PBEsol predicts that Ge7C3 (space group Cm, #8) has an atomic volume of 16 A^3/atom.
mBJ predicts that Cd3HgS4 (space group Amm2, #38) (-0.75% (010) biaxial strain) has a median energy of optical transitions of 6.936 eV.